Computed values

gas-phase dissociative ionization e⁻ + GeH3(SiMe3) → GeH3 + SiMe3⁺ + 2 e⁻ / PBE0-D3(BJ)//ωB97X-D3(BJ) (remark: not checked against measurements) / 0 K thermochemical threshold energy: 9.40 eV
M-phase (P21/c) HfO2 (-111) film with 3 layers of metal ions and vacuum on both sides, in-plane lattice relaxed, with areas as cut, bare / LDA on r²SCAN+rVV10 geometries (remark: not checked against measurements) / γ_surf (mean of both faces): 1.30 J m-2 / energy measured from that of the bulk P21/c monoclinic structure: 589.1 meV per cation / unsigned vacuum potential jump ΔV_vac between opposite faces: 0.00 eV
cyclo[CH2CH2CH2CHCH] adsorbed on Ni/Si-terminated NiSi(111) / rev-vdW-DF2 (remark: this method missed its lab check on binding energies) / G_ads (harmonic), 10 Pa, 200 °C: -0.32 eV / G_ads (harmonic), 10 Pa, 300 °C: -0.04 eV / G_ads (harmonic), 10 Pa, 400 °C: 0.24 eV
gas-phase reaction Nb(OH)5 → Nb(OH)4 + OH / PBE0-D3(BJ) (remark: not checked against measurements) / BDE at 298 K: 396.1 kJ/mol / reaction entropy at 298 K and 1 bar: 157 J/(mol K)